Simulation summary

crystal & symmetry & case & functional & E_vac − E_CBM [eV] \\
\hline
MgLa2P2 & P4/mbm, no. 127 & (101) surface plane, slab thickness = 10.6 Å & HSE12s & 3.0 \\
SrScIn & P4/nmm & (100) surface, 12.3 Å film & DFT-r2SCAN & 3.1 \\
HNiOCl & R3m & (010) surface, 8.1 Å film & DFT-r2SCAN & 4.9 \\
ScInN2 & P3m1 & (11-20) surface, 8.9 Å film & DFT-PBEsol & 3.5 \\